Simulation summary

DFT (PBEsol) predicts that Ta_6 on single-layer MoSe2 (unreacted with the surface) (remark: the same calculation in r2SCAN+rVV10 missed its lab check; rests on an intact structure that is metastable against reacting with the surface; the flat form isn't level) has an energy of the heaped or upright form less the flat-lying form of -3.97 eV.